DFT results

compound	space group	system	functional	average nearest-neighbor outward relaxation at the defect site [angstrom]	maximum displacement of a host atom from its unrelaxed position [angstrom]
Pt<sub>2</sub>AgZn	No. 47	neutral missing platinum atom, biaxial ε<sub>∥</sub> = +1% on (100) ≡ {100}_tet, 32 atoms/cell	PBEsol	-0.036	0.149